Computed values

MgO (Fm-3m), +2.4% biaxial strain in the (111) plane; rigid-ion Morse (force field); strain energy 11.09 meV per atom; average in-plane normal stress (+ tensile, − compressive) 7.469 GPa
Ga1 La1 O4 Sr1 (I4mm, #107), -1.5% biaxial strain in the (100) plane; r2SCAN meta-GGA; strain energy 6.079 meV per atom; average in-plane normal stress (+ tensile, − compressive) -4.735 GPa
B2 TaMo, +1% biaxial strain in the (111) plane; SevenNet-l3i5 (machine-learned potential); strain energy 2.592 meV per atom; average in-plane normal stress (+ tensile, − compressive) 2.435 GPa
O2 Si1 (Ima2, #46), -0.8% biaxial strain in the (001) plane; DFT (PBEsol); strain energy 1.047 meV per atom; average in-plane normal stress (+ tensile, − compressive) -0.822 GPa
Au1 Cu2 Sn1 (Amm2, #38), +0.5% biaxial strain in the (001) plane; PET-OMat-S (machine-learned potential); strain energy 0.181 meV per atom; average in-plane normal stress (+ tensile, − compressive) 0.338 GPa
Mg1 O2 Zn1 (Cm, #8), +1.5% biaxial strain in the (001) plane, other dimensions held; DFT (PBEsol); strain energy 4.437 meV per atom; average in-plane normal stress (+ tensile, − compressive) 4.155 GPa
KCrF3 (C2/m), -1.6% biaxial strain in the (001) plane; PET-OMat-S (machine-learned potential); strain energy 2.726 meV per atom; average in-plane normal stress (+ tensile, − compressive) -1.813 GPa
MoS2, sheet, +0.8% uniaxial strain in its plane, at right angles to a shortest lattice vector; SevenNet-l3i5 (machine-learned potential); strain energy 0.531 meV per atom; uniaxial membrane stress (negative in compression) 0.729 N/m
tetragonal WO3 (P4/nmm, #129), -3% biaxial strain in the (001) plane, other dimensions held; SevenNet-0 (machine-learned potential); strain energy 47.51 meV per atom; average in-plane normal stress (+ tensile, − compressive) -18.40 GPa
B2 MgPd, +3% uniaxial strain along [001]; LAK (remark: doubtful); strain energy -1.694 meV per atom
Sc5In2N7 (I4/mmm), +1% biaxial strain in the (110) plane; MACE-MPA-0 (machine-learned potential); strain energy 2.611 meV per atom; average in-plane normal stress (+ tensile, − compressive) 3.417 GPa
Ge1 O6 Si2 (C222, #21), -2% uniaxial strain along [100]; DFT (PBEsol); strain energy 2.215 meV per atom; uniaxial stress (+ tensile, − compressive) -2.294 GPa